DFT results

DD-r2SCANH+SOC predicts that monoclinic LaLu3N2Se2F2 in Cm (under biaxial strain of +0.5% in the (010) plane) has a calculated band gap of 2.94 eV.